DFT results

At the r2SCAN level, C on Si's site near the interface of nitrided SiO2 on the polar faces of 4H-SiC (0.7 Å into the 4H-SiC from interface 1, the Si face, (0001), of 4H-SiC against nitrided SiO2, at a site bonded to 3 C + 1 N) (remark: one site in one model; one charge is only metastable; the same calculation in HSE06 missed its lab check) shows a (0/-2) charge transition level above the VBM of 4H-SiC of 2.61 eV and a (-1/-2) charge transition level above the VBM of 4H-SiC of 2.76 eV.